Task: estimate the r2SCAN+rVV10 result for TaSb2(001) [C2/m]/Cu3Al(100) [Pmmn].
Answer: work of separation 2.74 J/m², shortest nearest-neighbor distance across the interface 2.46 Å and contact potential difference (CPD) -1.16 eV

Q: What does r2SCAN+rVV10 give for P42/mnm RuO2(110) on Fm-3m HoAs(100)?
A: The work of separation is 1.84 J/m², the shortest nearest-neighbor distance across the interface is 1.88 Å and the contact potential difference (CPD) is 1.50 eV.

Q: What does r2SCAN+rVV10 give for Cu3Al(100) [Pmmn]/AgTaF6(102) [P42/mcm] (remark: this method failed a lab check: work of separation)?
A: The work of separation is 0.96 J/m².

Q: What does r2SCAN+rVV10 give for Ca3V2O8(11-2) [C2/m]/CaBr2(010) [Pnnm]?
A: The work of separation is 0.68 J/m², the shortest nearest-neighbor distance across the interface is 2.35 Å and the interfacial dipole is -1.54 eV.

Q: What does r2SCAN+rVV10 give for a TiN(001) coating on rock salt-structured ScN(001) (remark: this method failed its lab check)?
A: The work of separation is 0.82 J/m², the work of adhesion (capped at twice the metal surface energy) is 0.82 J/m² and the wetting angle is 123 degrees.

Q: What does r2SCAN+rVV10 give for V2AlC(0001) [P63/mmc]/GeTe(11-20) [R3m] (remark: this method failed a lab check: work of separation)?
A: The work of separation is 3.09 J/m².

Task: estimate the r2SCAN+rVV10 result for a Zr(0001) coating on rhombohedral trifluoride-structured AlF3(11−20) (remark: the interface didn't stay intact; this method failed its lab check).
Answer: work of separation 1.14 J/m², work of adhesion (capped at twice the metal surface energy) 1.14 J/m² and wetting angle 115 degrees

Q: What does r2SCAN+rVV10 give for Ru(0001) [P63/mmc]/Bi2Se3(0001) [R-3m] (remark: this method failed a lab check: work of separation)?
A: The work of separation is 1.52 J/m².

Task: estimate the r2SCAN+rVV10 result for Fd-3m PrMg2(100) on Pm-3m HfIr3(100).
Answer: work of separation 4.03 J/m², shortest nearest-neighbor distance across the interface 2.64 Å and contact potential difference (CPD) -2.06 eV

Q: What does r2SCAN+rVV10 give for MoN(10-10) [P63mc]/LaH2(110) [Fm-3m]?
A: The work of separation is 1.93 J/m², the shortest nearest-neighbor distance across the interface is 2.31 Å and the contact potential difference (CPD) is 2.66 eV.

Task: estimate the r2SCAN+rVV10 result for I4/mmm Y2BiO2(001) on P63/mmc AgCoO2(10-12) (remark: this method failed a lab check: work of separation).
Answer: work of separation 3.25 J/m²

Task: estimate the r2SCAN+rVV10 result for GaN(11-20) [P63mc]/CaCN2(01-12) [R-3m].
Answer: work of separation 0.80 J/m², shortest nearest-neighbor distance across the interface 2.07 Å and interfacial dipole 1.05 eV